First-principles data

| Crystal | Space group | Case | Functional | Remark | Result |
|---|---|---|---|---|---|
| GeHfO4 | F-43m | - | PBE+U | doubtful | hole mass (harmonic mean over directions) 2.909 m_e |
| GaAlN2 | R3m | - | PBE+D3(BJ) | - | hole mass (harmonic mean over directions) 0.502 m_e |
| CsPbFBr2 | P4/mmm | -2.25% uniaxial strain along [110], other dimensions held | LDA | - | hole mass (harmonic mean over directions) 0.144 m_e; energy relative to the unstrained cell 2.589 meV/atom; uniaxial stress, positive in tension -1.006 GPa |
| LaBiAl2O6 | R32 | [1-100], [0001] shear strain component = +3.38% | PBE | doubtful: the cells may differ in a second way, such as a distortion that only some of them made, so their differences needn't come from the stated change | hole mass (harmonic mean over directions) 1.462 m_e |
| CsBiO2 | P4mm | - | LDA | doubtful | hole mass (harmonic mean over directions) 1.233 m_e |
| strontium monoxide | - | two-dimensional (2D) nanosheet | PBEsol | - | hole mass (harmonic mean over directions) 0.585 m_e |
| GeSi11 | Cm | - | r2SCAN | - | hole mass (harmonic mean over directions) 0.207 m_e |
| Mg3CdO4 | Pm-3m | (111) biaxial strain, ε∥ = -1.5%, ε⊥ = 0 | AM05 | doubtful | hole mass (harmonic mean over directions) 0.708 m_e |
| Sr2HfTiO6 | Pmm2 | +2.25% axial strain along [100] at fixed cross-section | revPBE | doubtful | hole mass (harmonic mean over directions) 1.404 m_e |
| ZnHfO3 | R3c | - | LDA+U | doubtful | hole mass (harmonic mean over directions) 1.714 m_e |
| aluminum(III) oxide | Pnnm | external pressure of 8 GPa | PBEsol | doubtful | hole mass (harmonic mean over directions) 2.308 m_e |
| Al4P3As | I-42m | -1% biaxial strain parallel to (001) | PBEsol | - | hole mass (harmonic mean over directions) 0.322 m_e; energy relative to the unstrained cell 1.667 meV/atom; mean in-plane stress, positive in tension -1.246 GPa |
| SnSiO4 | P21 | +3.6% axial strain along [100] at fixed cross-section | PBEsol | - | hole mass (harmonic mean over directions) 4.518 m_e; energy relative to the unstrained cell 1.246 meV/atom; uniaxial stress, positive in tension 1.190 GPa |
| Al2CS | P3m1 | -2.4% biaxial strain in the (11-20) plane | PBEsol+D3 | doubtful | hole mass (harmonic mean over directions) 0.532 m_e |
| Y6ScInN8 | C2/m | +2.25% axial strain along [001] at fixed cross-section | PBE | - | hole mass (harmonic mean over directions) 0.489 m_e; energy relative to the unstrained cell 6.422 meV/atom; uniaxial stress, positive in tension 6.531 GPa |
| SnSi2 | Imm2 | [010], [001] shear strain component = +1.12% | rev-vdW-DF2 | - | hole mass (harmonic mean over directions) 0.128 m_e; energy relative to the unstrained cell 0.532 meV/atom; shear stress 0.603 GPa |
| WMo3S6Se2 | Pm | - | GFN1-xTB (tight binding) | doubtful: it relaxed to a cell whose proportions differ from the given one's by over 8% | hole mass (harmonic mean over directions) 0.971 m_e |
| In4Se3S | R3m | - | PBE+D3(BJ) | doubtful: the gap is so narrow that the bands may be inverted | hole mass (harmonic mean over directions) 0.078 m_e |
| C3Si2 | R3m | +1.5% biaxial strain parallel to (0001) | revPBE | - | hole mass (harmonic mean over directions) 0.628 m_e |
| Hf2ZrTi2O10 | R3m | - | PBEsol | - | hole mass (harmonic mean over directions) 0.768 m_e |
| Pb3HfTi2O9 | P4mm | - | PBEsol | - | hole mass (harmonic mean over directions) 0.492 m_e |
| RbLiSe2 | P63/mmc | in the unit cell of KLiSe2 | PBEsol | - | hole mass (harmonic mean over directions) 0.872 m_e |
| Al2AsSb | P-4m2 | - | LDA | - | hole mass (harmonic mean over directions) 0.177 m_e |
| tetragonal Ruddlesden-Popper Sr3Hf2O7 | - | -2.4% uniaxial deformation along [110] | PBE | - | hole mass (harmonic mean over directions) 1.415 m_e; energy relative to the unstrained cell 5.337 meV/atom; uniaxial stress, positive in tension -4.644 GPa |
| MgCdSnGeO6 | R3 | +2% uniaxial deformation along [1-100] | PBEsol | - | hole mass (harmonic mean over directions) 1.993 m_e; energy relative to the unstrained cell 3.203 meV/atom; uniaxial stress, positive in tension 4.632 GPa |
| HgMg7S6Te2 | P3m1 | - | PBEsol | - | hole mass (harmonic mean over directions) 0.440 m_e |
| InScO3 | C2/m | on the lattice of InGaO3 | rSCAN | - | hole mass (harmonic mean over directions) 2.224 m_e |
| PbTiO2Se | Pmm2 | - | PBE | - | hole mass (harmonic mean over directions) 0.312 m_e |
| Bi2InGaO6 | P-6m2 | - | PBE | - | hole mass (harmonic mean over directions) 1.384 m_e; shear modulus (Hill average) 42.22 GPa; Young's modulus (Hill average) 114.6 GPa; elastic constant C11 173.4 GPa; elastic constant C12 110.9 GPa |
| TiSi6C7 | R3m | +1.5% uniaxial deformation along [0001] | rSCAN | - | hole mass (harmonic mean over directions) 0.766 m_e |
| gallium orthotantalate | Cmc21 | +2% biaxial strain parallel to (010) | PBE | doubtful | hole mass (harmonic mean over directions) 1.534 m_e |
| Ge5Si | Imm2 | - | LDA | - | hole mass (harmonic mean over directions) 0.093 m_e |